BeCdSi2As4 (#82)
functional: SCAN
theoretical band gap: 1.4 eV

rubidium aluminum bismuth hydride (RbAlBiH) (#160)
functional: HSE12s
theoretical smallest direct gap: 1.273 eV